First-principles data

According to transition-state theory on r²SCAN+rVV10, the reaction O-H* + Ru(EtCp)2 → O-Ru(EtCp)* + EtCpH (Ru(EtCp)2 = bis(ethylcyclopentadienyl)ruthenium) at a full inhibitor layer of bis(dimethylamino)dimethylsilane (bound by SiMe2(NMe2)2 + H* → SiC4H12N* + C2H7N; 2.0 per nm²) on OH- and NH-terminated β-Si3N4(0001) (6.0 OH/nm², 6.0 NH/nm²) (A = 1.50 nm², P = 10 Pa) (remark: not checked against measurements; from a constrained structure, not a true saddle; the slab has a lower form; with estimated vibrations) has a Arrhenius activation energy of the reaction from the adsorbed state (250 °C) of 4.09 eV, a log10 of the prefactor of the reaction from the adsorbed state in s⁻¹ (250 °C) of 13.2, a log10 of the rate constant of the reaction from the adsorbed state in s⁻¹ (250 °C) of -26.2 and a log10 of the reaction probability per collision (250 °C) of -39.9.